Calculated properties

When cubic RuSi (Pm3̄m, No. 221) (tensile loading in the [221] direction, uniaxial stress state) is calculated with DFT (r2SCAN), the tensile stress (true) at 1% extension is 2.17 GPa, the tensile stress (true) at 2.5% extension is 5.60 GPa and the tensile stress (true) at 5% extension is 10.8 GPa. When Mn substituting for Zr (Mn_Zr) in m-ZrO₂ (charge -2, spin 5/2, about C1 symmetry, nucleus: O with 3 Zr at 2.10 to 2.21 Å and 1 Mn at 2.33 Å, 2.33 Å from the atom with the most spin) is calculated with PBEsol on HSE06 geometries, the isotropic part of the ¹⁷O hyperfine tensor is -6.08 MHz, the ¹⁷O dipolar hyperfine coupling T (A∥ = a_iso + 2T) is -1.17 MHz, the e²qQ/h for ¹⁷O is 0.42 MHz and the site spin magnetisation (Voronoi-cell integration) is 0.047 electrons. When an O vacancy with added H and OH near the interface of SiO2 on Si(001) (model 2) (0.8 Å from interface 1 on the Si side) is calculated with HISS (remark: one site in one model; shallow levels aren't counted; a lower structure may be missing), the stable charge q for EV ≤ EF ≤ EC of Si is 0.00 e. When Fe_i in amorphous Si₃N₄ (average of the lowest-energy sites of the cells) is calculated with DD-PBE0 on r²SCAN geometries (remark: not checked against measurements; a learned potential made the glass; the guest binds to a flaw of the glass in some cells), the transition level ε(2+/1+) measured from the VBM is 2.47 eV. When the gas-phase proton-transfer reaction GeCl₃OH + H₂O → GeCl₂(OH)₂ + HCl is calculated with r²SCAN-D4//ωB97X-D3(BJ) (remark: the same calculation in ωB97M-V missed its lab check on activation energies), the H(TS) − H(separated reactants) at 298 K on the singlet (S = 0) surface is 53.2 kJ mol⁻¹. When the F-P pair (Fᵢ–P_Ge) in zinc-blende SiGe (F4̄3m, No. 216) (an ordered alloy, charge 0, C3v symmetry, local vibrational mode: the highest of 5, mainly a stretch of Si-F) is calculated with DFT (r2SCAN), the isotopic shift Δν in the harmonic approximation (³⁰Si relative to ²⁸Si at a site 1.76 Å from the F of the defect) is -4.3 cm-1. When Nb on Si's site in β-Si3N4 (P63/m) (charge -1, spin 1, about Cs symmetry, nucleus: Si with 4 N at 1.67 to 1.73 Å, 3.18 Å from the atom with the most spin) is calculated with PBEsol on HSE06 geometries (remark: the isotropic part lacks core polarization), the ²⁹Si a_iso is -17.4 MHz and the axial spin-dipolar term b of the ²⁹Si A-tensor (A∥ = a_iso + 2b) is -1.19 MHz. We ran HISS on an S vacancy with added 2 H near the interface of amorphous SiO2 on monolayer MoS2 (1.5 Å into the monolayer MoS2 from interface 1) (remark: one site in one model; the same calculation in HSE06 missed its lab check) and found that its trap energy above the valence band of 1L MoS₂, +2/+1 transition is 0.30 eV, its trap energy above the valence band of 1L MoS₂, +1/0 transition is 0.99 eV and its trap energy above the valence band of 1L MoS₂, 0/-1 transition is 1.25 eV. We ran hybrid DFT (HSE06) on the C-Bi pair (C_Si–Bi_Si) in Si-I (charge 0, spin 1/2, about C3v symmetry, nucleus: Bi with 1 C at 2.60 Å and 3 Si at 2.65 Å, part of the defect, 2.6 Å from the atom with the most spin) and found that its site spin magnetisation (Voronoi-cell integration) is 0.077 electrons, its s-projected spin magnetization within the atom's PAW sphere is 0.061 electrons, its p-orbital spin population in the atom's PAW sphere is -0.006 electrons and its Nd↑ − Nd↓ in the atom's PAW sphere is 0.005 electrons. When a Si atom (in C3H9Si; bonded to 3 C, and to O of the surface) of reacted SiMe3(NMe2) (split into C3H9Si (on O) and C3H9N (with CH3 from the slab, with no bond to the surface)) on α-cristobalite SiO2(101) with 4.9 OCH3 per nm² (coverage 0.61 per nm²) is calculated with r²SCAN+rVV10 (remark: other products may be lower), the smallest bond length d(Si–C) is 1.85 Å, the maximum Si–C bond length is 1.87 Å, the silicon–oxygen bond distance to the surface is 1.66 Å and the z − z(top heavy atom of the adsorbate-free surface) is 0.7 Å. When V_O at a (110) 180° domain wall in tetragonal PbTiO₃ (epitaxially strained to SrTiO₃ (a and b fixed), charge state q = +2, defect at fractional coordinates (0.5, 0.5, 0) of the non-polar parent cell, one defect per 91 Å² of wall) is calculated with LDA on r²SCAN+rVV10 geometries (remark: not checked against measurements; uncorrected for its images' field, which can attract the wall), the domain-wall binding energy of the defect (positive = bound) is 0.260 eV and the unsigned energy difference of the defect between the two domains is 0.004 eV. We ran r²SCAN+rVV10 on a surface Al atom (bonded to 6 Al, and to Cl of the adsorbate; 0.3 Å above the adsorbate-free surface's top heavy atom) beside the adsorbed product of the step WCl5 → WCl4* + Cl* on bare Al(111) (coverage 0.91 per nm²) (remark: the product may have lower forms) and found that its minimum bond distance r_min(Al–Al) is 2.82 Å, its d_max(Al–Al) is 2.87 Å and its distance from surface Al to the bonded Cl atom of the adsorbate is 2.18 Å. When (100) cleavage with Zr replacing Mo atoms at the fracture plane in cubic Mo (Im3̄m, No. 229) (Γ_Zr = 2.52 nm⁻² (1 per 4 primitive 2D cells), cell charge q = 0, cleaved between atomic planes spaced by 1.58 Å) is calculated with DFT (r2SCAN) (remark: r2SCAN probably overstates the clean faces' magnetism), the maximum local magnetic moment at a rigid opening of 2.2 Å is 0.87 μ_B and the max. atomic magnetic moment (rigid cleavage, fully separated) is 1.08 μ_B. We ran r²SCAN with half a core hole on an O atom (of a hydroxyl; neighbours Ga at 1.98 Å (which has 5 O), Zn at 1.98 Å (4 O), Zn at 2.00 Å (4 O); H at 1.019 Å; 1.02 Å from the defect) at interstitial H (charge +1; as a hydroxyl; nearest metals Zn at 2.3 Å, Ga at 2.3 Å, Zn at 2.4 Å, Ga at 2.6 Å and Ga at 2.6 Å) in amorphous gallium-zinc oxide (1:1 Ga:Zn) (1 eV broadening applied, energy calibrant: measured ZnO peak) (remark: such values missed their lab check; a learned potential made the glass) and found that its O K-edge onset energy (σ = 0.25 Mb) is 534.14 eV, its intensity-weighted mean energy of the O K-edge absorption (528–548 eV) is 540.78 eV, its energy position of peak 1 of 3 in the O K-edge X-ray absorption near-edge structure is 538.8 eV, its E_peak (O K-edge XAS, 2nd of 3 peaks) is 541.5 eV and its O K-edge absorption peak energy (3rd of 3 peaks) is 546.4 eV. We ran one-shot HSE06 on r²SCAN+rVV10 orbitals and geometries on a free-standing (110) film of 6 cation layers cut from rutile (P42/mnm) SnO2 (2×1 cell, bare, doped with 2 Ga for Sn and 1 O vacancy per 43 Å² cell, dopants in the outermost cation layer) (remark: the same calculation in r2SCAN+rVV10 missed its lab check) and found that its energy change on moving Ga from the film's middle to the site, negative if favorable is -0.610 eV per Ga. We ran RPBE//rev-vdW-DF2 on OH adsorbed on Ir(111) precovered with 7.8 CO per nm² (1.03 nm² cell) (remark: the same calculation in rev-vdW-DF2 missed its lab check on clean surfaces) and found that its formation energy relative to H₂O(g) and H₂(g) is 1.06 eV and its shift in adsorption energy vs. the clean surface (positive if weaker) is 0.39 eV.